[HSE06 on r2SCAN geometries] amorphous phase of InGaZnO₄ (270 K/ps quench), O atom (bonded to 1 In and 2 Ga; 3.05 Å from the defect) at interstitial H (charge -1; as a hydroxyl; nearest metals In at 2.6 Å, In at 2.7 Å, Ga at 2.8 Å, In at 2.8 Å and In at 3.0 Å) (remark: such values missed their lab check; a learned potential made the glass; metals trap two of the electrons, and in HSE06 such forms are almost never as stable as charge +1; includes a lasting rearrangement of the glass): NQCC C_Q for ¹⁷O = 5.41 MHz